{"formula": "gaseous GeMe3(StBu)", "case": "name: (tert-butanethiolato)trimethylgermane", "xc": "ωB97X-D3(BJ)", "zero-point vibrational energy (ZPVE) [eV]": 6.414}
{"formula": "gaseous GeH2(SMe2)⁻", "case": "doublet, in loosely held pieces, anion of: (dimethyl sulfide)dihydridogermanium", "xc": "ωB97X-D3(BJ)", "zero-point vibrational energy (ZPVE) [eV]": 2.394}
{"formula": "gaseous Ir(NH2)3⁻", "case": "doublet, anion of: triamidoiridium", "xc": "ωB97X-D3(BJ)", "zero-point vibrational energy (ZPVE) [eV]": 2.042}
{"formula": "gaseous CuCp(NH3)⁻", "case": "doublet, anion of: ammine(cyclopentadienyl)copper", "xc": "ωB97X-D3(BJ)", "remark": "more diffuse functions might bind the anion more", "zero-point vibrational energy (ZPVE) [eV]": 3.251}
{"formula": "gaseous PbOCl", "case": "name: chlorooxolead", "xc": "ωB97X-D3(BJ)", "zero-point vibrational energy (ZPVE) [eV]": 0.061}
{"formula": "gaseous [NbF5]2", "case": "name: niobium pentafluoride dimer", "xc": "ωB97X-D3(BJ)", "zero-point vibrational energy (ZPVE) [eV]": 0.667}
{"formula": "gaseous GeMeF⁻", "case": "doublet, anion of: fluoro(methyl)germanium", "xc": "ωB97X-D3(BJ)", "zero-point vibrational energy (ZPVE) [eV]": 0.991, "lowest vibrational frequency in the harmonic approximation [cm-1]": 125, "maximum harmonic wavenumber ν̃_max [cm-1]": 3089}
{"formula": "gaseous Ru(C2Me2)(CO)3⁻", "case": "doublet, anion of: (2-butyne)tricarbonylruthenium", "xc": "ωB97X-D3(BJ)", "zero-point vibrational energy (ZPVE) [eV]": 2.983}